| formula | symmetry | theory | remark | result |
|---|---|---|---|---|
| CsBaAs | P4/nmm | r2SCAN+rVV10 | - | cell volume per atom 44.3 Å3/atom |
| Cl4 K1 Na3 | #221 | DFT-r2SCAN | - | cell volume per atom 25.0 Å3/atom |
| vanadium antimonide | #63 | DFT-r2SCAN | - | ρ 6.82 g/cm3; E_compound − E_competing phases -19 meV atom⁻¹; cohesive energy per atom 3.88 eV per atom; density of states at the Fermi level 0.18 per eV per atom |
| K2 Se1 Te2 | #71 | an independent-particle absorption spectrum (r2SCAN+rVV10, shifted to HSE06's gap) | - | Δn(589 nm) 1.897; refractive index at 589 nm 4.42; calculated absorption onset offset E_onset − Eg 0.50 eV |
| Li1 Pb1 Y1 | #216 | HSE06 with spin-orbit coupling | - | overall single-axis fraction of the CBM spin texture (HSE06) 33 %; HSE06 lowest direct band gap minus fundamental band gap, both including spin–orbit coupling 0.00 eV; valence-band-edge valley splitting calculated with HSE06 0.000 meV |
| PbZrS3 | Pnma | r2SCAN, of the electrons alone, at long wavelengths | - | linear birefringence 0.256; RI 2.906 |
| cesium stannate | #63 | DFT-r2SCAN | without LO-TO splitting | top zone-centre optical mode 655 cm⁻¹ |
| Na2HfSe3 | C2/m | r2SCAN+rVV10 | - | minimum optical phonon frequency at q = 0 56 cm⁻¹; top of the phonon spectrum at Γ with the LO–TO correction applied 246 cm⁻¹ |